Simulation summary

compound	symmetry	functional	colour CIELAB (L*)	colour CIELAB (a*)	colour CIELAB (b*)	colour CIELAB (C*)
La2Ag3AuSn4	P-4m2	r²SCAN	78	0.00	0.00	0.00
Bi3Te	#59	r²SCAN+rVV10	97	0.00	0.00	0.00
Ba2CuP2	#12	r²SCAN+rVV10	66	2	-3	4
FeNi2	#63	r²SCAN	85	0.00	3	3
In4BiTe2	C2/m	r²SCAN+rVV10	74	3	-4	5
Ba2CuNi2	#71	r²SCAN	76	1	0.00	1
Al8Cu4Nd	#139	r²SCAN	83	1	-2	2
Co3PtSc4	#166	r²SCAN	75	2	4	4
NiRhZr2	#38	r²SCAN	78	1	4	4
Bi2Y	#62	r²SCAN+rVV10	82	-4	2	4
AuCa5Pd4	#123	r²SCAN	83	5	10	11
CaMgAg2	P4/mmm	r²SCAN	91	-2	1	2